First-principles data

Crystal; System; Theory; Remark; sum of the two in-plane components of the infrared intensity per cell [km/mol]
hydroxylated α-cristobalite SiO2(101) (single silanols, 4.9 OH/nm²); "band of the Si-O stretch of O bonded to Hf and Si (mixed with the symmetric N-C stretch of CH3 bonded to N; the lower in wavenumber of 2 such; one mode per cell) at the reacting site after the step Hf-O-H* + SiH(NMe2)3 → Hf-O-SiH(NMe2)2* + HNMe2 (earlier: HfCl4 binds at O-H and loses Cl as HCl, then H2O replaces the grafted group's Cl with OH, releasing HCl (three times)), cell area 1.6 nm²"; DFT (PBEsol); "not checked against measurements; the product may have lower forms; rough, from few k-points"; 110